Computed values

formula, symmetry, system, functional, calculated gap at face [eV]
Rb3Ta(O2)4, "I-42m, #121", "(001) facet, top layer a half-occupied layer of Rb, then 2 O", r²SCAN, 3.63
Ge3SeS2, "P2_1/m, #11", "(100) facet, top layer Ge, then Se and GeS", r2SCAN+rVV10, 0.60
MgBeS2, "I-42d, #122", "(102) facet, top layer S, then Mg2Be2S2", r²SCAN, 3.66
BiRu2O6, "P-31m, #162", "(10-12) facet, top layer O, then Ru", r²SCAN, 0.06
YTaO4, "P2_1/c, #14", "(11-1) facet, top layer O, then O and O", r²SCAN, 3.27
CsLa(SO4)2, "P2_1/c, #14", "(10-2) facet, top layer O, then O, O and SO", r²SCAN, 4.76
Ca2NiPtO6, "C2/m, #12", "(20-1) facet, top layer a half-occupied layer of Ni, then 2 O", r²SCAN, 0.00
Bi3InSn2Se8, "C2/m, #12", "(20-1) facet, top layer a half-occupied layer of Bi, then Sn", r2SCAN+rVV10, 0.47
Y2O2(CN2), P-3m1, "(0001) surface, ending in O over Y", r²SCAN, 4.22
CuH, P63mc, "(11-20) surface, ending in CuH over CuH", r²SCAN, 0.74
K2NaMnO4, "Fddd, #70", "(101) facet, top layer K, then Na", r2SCAN+U, 2.31
AgFe(SO4)2, C2/m, "(110) surface, ending in O over S and O", r2SCAN+U, 0.98
Na4CdP2, R-3m, "(10-14) surface, ending in Na (out of NaP) over P (out of NaP) and Na", r2SCAN+rVV10, 1.15
TeSe2, "R-3m, #166", "(10-17) facet, top layer Se, then Te", r2SCAN+rVV10, 0.22
Ga2Al4O9, "P-3c1, #165", "(10-11) facet, top layer 3 O, then GaAl2", r²SCAN, 3.81
Sn2Nb2O7, "C2/m, #12", "(001) facet, top layer a half-occupied layer of Sn, then O", r²SCAN, 1.92